Within HSE06 hybrid DFT, tetragonal GaBa (I4/mmm) is found to have a density of electronic states g(E) within roughly 0.2 eV on either side of the Fermi level of 0.740 states/eV per atom.
Within r2SCAN meta-GGA, the (100) surface of GaAl2PAs2 (Immm) (7.2 Å film) is found to have a density of electronic states g(E) within roughly 0.2 eV on either side of the Fermi level of 0.206 states/eV per atom.
A (001)-oriented surface of cubic CuZr₄Se₄S₄ (F4̄3m) (5.2 Å thin film) was studied in HSEsol, where its density of electronic states g(E) within roughly 0.2 eV on either side of the Fermi level equals 0.320 states/eV per atom.
Within rMS-RPBEl, cubic AuPdYMg (F4̄3m) is found to have a density of electronic states g(E) within roughly 0.2 eV on either side of the Fermi level of 0.561 states/eV per atom and a mean carrier speed at the Fermi energy of 7.150 10⁵ m/s.
Within r2SCAN+SOC, a (101)-oriented surface of tetragonal Tl₂Pd (I4/mcm) (6.5 Å thin film) is found to have a density of electronic states g(E) within roughly 0.2 eV on either side of the Fermi level of 0.467 states/eV per atom.
Within HSE06 hybrid DFT, a (0001)-oriented surface of rhombohedral NiCo₂Ta (R3̄m) (12.3 Å thin film) is found to have a density of electronic states g(E) within roughly 0.2 eV on either side of the Fermi level of 0.227 states/eV per atom, a spin polarization P close to the Fermi level of 6.26 % and a maximum site-projected spin moment of 1.482 μB.
A (100)-oriented surface of tetragonal MoTa (P4/nmm) (4.8 Å thin film) was studied in HSE06 hybrid DFT (remark: doubtful), where its density of electronic states g(E) within roughly 0.2 eV on either side of the Fermi level equals 0.845 states/eV per atom.
Within HSE06 hybrid DFT, a (101)-oriented surface of tetragonal Al₅CuCo₄ (P4/mmm) (11.1 Å thin film) is found to have a density of electronic states g(E) within roughly 0.2 eV on either side of the Fermi level of 0.207 states/eV per atom, a spin polarization P close to the Fermi level of 0.43 % and a maximum site-projected spin moment of 1.841 μB.
Within r2SCAN meta-GGA, a (001)-oriented film of Cu₂AuPd₂ (~9 Å slab cut parallel to {110} of the tetragonal parent structure, with Zn occupying the outermost Pd sites) is found to have a density of electronic states g(E) within roughly 0.2 eV on either side of the Fermi level of 0.370 states/eV per atom.
Ti2Cr2C3 (C2/m) was studied in r2SCAN meta-GGA (remark: doubtful: the cells may be in different spin or electronic states, so their differences needn't come from the stated change), where its density of electronic states g(E) within roughly 0.2 eV on either side of the Fermi level equals 0.646 states/eV per atom.
A (100)-oriented surface of orthorhombic Sn₂Cu (Pnma) (10.7 Å thin film) was studied in HSEsol, where its density of electronic states g(E) within roughly 0.2 eV on either side of the Fermi level equals 0.342 states/eV per atom.
monoclinic Zn₃NiY (P2₁/m) was studied in HSE06 hybrid DFT, where its density of electronic states g(E) within roughly 0.2 eV on either side of the Fermi level equals 0.499 states/eV per atom.